Simulation summary

crystal, symmetry, theory, result
Ir3GaAs2, Pnma, r²SCAN, mean atomic volume 15.7 Å³/atom
orthorhombic Cs3 Nb9 Sb7, Pmm2, r²SCAN+rVV10, E_form -0.18 eV atom⁻¹